First-principles data

At the GAM level, As3 Ba2 Pd3 in Immm, orthorhombic shows a density of states within about 0.4 eV of the Fermi energy of 0.354 states/eV per atom.
At the HSE level, a (010)-oriented film of Al1 Ca1 Ni1 (ca. 8 Å thick, in the ordered crystal's own setting, outermost Ni sites occupied by Co) shows a computed bandgap energy of 0.00 eV.
According to HSE, the (11-20) surface of Al1 In4 N3 P2 in R3m, rhombohedral (thickness t = 5.5 Å) (remark: doubtful: it includes the strain energy of another functional's geometry) has a surface energy σ of 0.60 J/m2.
According to LDA, a neutral Ti vacancy (8-fold site) in Al1 Cu2 In1 Ni2 Ti2 in P-4m2, tetragonal (32-atom supercell) has a density of states within about 0.4 eV of the Fermi energy of 0.606 states/eV per atom.
According to GGA-PBEsol, a neutral Au vacancy (site 2 of 5) in Mg2Au9 in P-1 (33-atom cell) has a density of states within about 0.4 eV of the Fermi energy of 0.274 states/eV per atom.
At the GGA-PBEsol level, Y substituting for Np (site 2 of 2) in Np in P4/nmm (1 in 32) shows a density of states within about 0.4 eV of the Fermi energy of 2.517 states/eV per atom.
According to HSE, Sc1 Zn2 in P6$_{3}$/mmc, hexagonal has a density of states within about 0.4 eV of the Fermi energy of 0.576 states/eV per atom.
According to HSE, a Cu-for-Au substitution in Au1 Hf1 N1 in R-3m, rhombohedral (1 out of 8) has a computed electronic gap between occupied and empty levels of 0.124 eV.
At the HSE level, a Ta-for-Sn substitution in silver zinc tin sulfide in I-42m, tetragonal (1 out of 4) (remark: doubtful: the moment doesn't fit the electron count, so bands are partly filled on this k-mesh) shows a computed max. energy gap near E$_{F}$ of 1.032 eV, a computed electronic gap between occupied and empty levels of 0.000 eV, a cell spin magnetic moment of 0.750 μ_B and a largest local magnetic moment (spin contribution) of 0.496 μ_B.
According to r²SCAN+rVV10, an O-for-C substitution (next to 6 W) in C2 N3 Ti2 W3 in P3m1, trigonal (1 out of 8) has a density of states within about 0.4 eV of the Fermi energy of 0.399 states/eV per atom, a spin polarization ratio near the Fermi energy of -7.56 %, a cell spin magnetic moment of 4.759 μ_B and a largest local magnetic moment (spin contribution) of 0.421 μ_B.
At the r²SCAN level, the (11-20) surface of Al2 Co2 Cu3 in R3m, rhombohedral (thickness t = 3.9 Å) shows a computed bandgap energy of 0.00 eV.
At the LDA level, Sc2TeSe in P4/mmm shows a density of states within about 0.4 eV of the Fermi energy of 0.770 states/eV per atom.
According to SG4, the (101) surface of Cu1 Ga4 Y5 in P4/mmm, tetragonal (thickness t = 13.7 Å) has an E$_{vac}$ − E$_{F}$ of 3.47 eV.
At the GGA-PBEsol level, a neutral Mo vacancy in Mo1 Ta2 in I4/mmm, tetragonal (27-atom supercell) shows a density of states within about 0.4 eV of the Fermi energy of 0.905 states/eV per atom.
According to SOGGA, a Cd-for-Hg substitution in Hg2 Ni1 O6 Te1 in R-3, rhombohedral (1 out of 8) (remark: not the ground state) has a computed electronic gap between occupied and empty levels of 0.000 eV.
According to rVV10, the (010) surface of lanthanum indate in P2$_{1}$/m, monoclinic (thickness t = 8.2 Å) has an electron affinity of 3.00 eV.